First-principles data

Within ωB97X-D3(BJ), gaseous AsS2⁻ (singlet, anion of: arsenic disulfide) is found to have a Hirshfeld charge on the As atom of 0.01 e and a Hirshfeld charge on each S atom of -0.50 e.